Calculated properties

SrYAgSe3 in Cmcm, +1.5% (100) biaxial strain by DFT (PBEsol) → calculated energy band gap 1.21 eV